Within r2SCAN, a neutral phosphorus self-interstitial (P_i) in B4PAs2Sb (Pmm2) (supercell size: 64 atoms) is found to have a largest shift of a host atom of 1.012 Å.
Within PBEsol, a (110)-oriented slab of MnPd4Cu4 (~11 Å thick, indexed on the ordered crystal's axes, outermost Cu replaced by Zn) is found to have a work function of 4.78 eV.
A gold substitutional on ruthenium (Au_Ru) (next to 6 Ru and 8 Ti) in ScTi2Ru3 (P4/mmm) (sublattice concentration 1/12) was studied in HSE06 (remark: doubtful), where its substitution energy equals 1.02 eV.
the iridium monoboride (100) surface (P4/nmm) (film thickness 8.5 Å) was studied in r2SCAN, where its work function equals 5.19 eV.